[r2SCAN] Mg₆LaCu₂ [P4/mmm, no. 123]: density of states within about 0.4 eV of the Fermi level = 0.503 states/eV per atom
[r2SCAN] MnRh₂In [Fm3̄m, no. 225], zinc replacing indium (ZnIn), 1 in 8 (remark: not the ground state): density of states within about 0.4 eV of the Fermi level = 0.650 states/eV per atom, spin polarisation near the Fermi level = 39.88 %, net spin moment of the cell = 36.86 μB, largest spin moment on one atom = 4.089 μB
[HSE06] Nb5CrW4 [Cm]: density of states within about 0.4 eV of the Fermi level = 0.599 states/eV per atom
[PBEsol] SnSb₁₁ [P3m1, no. 156], gallium replacing tin (GaSn), 1 in 4: density of states within about 0.4 eV of the Fermi level = 0.333 states/eV per atom